[DFT-r2SCAN] Rb3Ca(PO4)2 (space group C2/m): energy above the convex hull = 30 meV/atom, energy of cohesion = 4.94 eV atom⁻¹, ρ = 3.58 g/cm3